Calculations on YIrAl4 intermetallic (space group Cmcm) with r2SCAN yield an unscreened free-carrier plasma energy ħω_p of 4.48 eV, a minimum principal-axis bare plasma energy ħω_p,min of 2.69 eV, a lowest bulk plasmon energy of 16.31 eV, a −ε′/ε″ (633 nm) of 0.19, a fraction of incident sunlight absorbed by an opaque specimen of 39 % and a visible light transmittance of a 10 nm film of 23 %. Calculations on BaZnOSe (space group Cmcm) with r2SCAN yield an electric field gradient Vzz at Ba of 6.18 ×10²¹ V/m², a Ba quadrupolar asymmetry parameter ηQ of 0.83, a Ba quadrupolar coupling magnitude of 35.3 MHz, a highest nuclear quadrupole resonance frequency of barium of 19.6 MHz, an electric field gradient Vzz at Zn of -1.45 ×10²¹ V/m² and a Zn quadrupolar asymmetry parameter ηQ of 0.95. Calculations on Ba2La2MgTi3O12 (space group R-3m) with r²SCAN shifted to the HSE06 gap yield an index of refraction at 589 nm for light polarized perpendicular to the c-axis of 2.27 and a refractive index along the c axis at 589 nm of 2.29. Calculations on the bismuth neptunium chloride BiNpCl6 (space group R-3) with r²SCAN+rVV10 shifted to the HSE06 gap yield an index of refraction at 589 nm for light polarized perpendicular to the c-axis of 2.06 and a refractive index along the c axis at 589 nm of 2.13.